{"compound": "amorphous HfO2 with 6.7 OH per 100 Å² of surface", "system": "reaction MoCl5 → MoCl4* + Cl* at a full inhibitor layer of trimethoxy(propyl)silane (bound by Si(nPr)(OMe)3 + H* → SiC5H13O2* + CH4O; 2.5 per nm²), 1.19 nm² supercell, gas pressure 10 Pa", "method": "transition-state theory on optB88-vdW//r2SCAN+rVV10", "remark": "not checked against measurements; a product has no bond to the surface, and might desorb; a surface atom is drawn up, over an unknown barrier; from a constrained structure, not a true saddle; one patch of a glass that a learned potential made; with estimated vibrations", "log10(net TOF / s⁻¹) at 250 °C, without competing reactions": -11.2, "log10(net TOF / s⁻¹) at 400 °C, without competing reactions": -9.2, "log10(net TOF / s⁻¹) at 550 °C, without competing reactions": -7.9}